Simulation summary

With LAK on r2SCAN geometries, we obtain for an O atom (bonded to 1 In, 1 Ga and 1 Zn; 2.65 Å from the defect) at an O vacancy (charge 0; the missing O was bonded to 1 In and 2 Ga; nearest metals Ga at 1.5 Å, In at 1.7 Å, Ga at 2.5 Å, Zn at 3.3 Å and In at 3.4 Å) in low-density amorphous InGaZnO4 (5.53 g/cm³) (remark: such values missed their lab check; a learned potential made the glass) a ¹⁷O NMR quadrupolar coupling parameter C_Q of 4.48 MHz.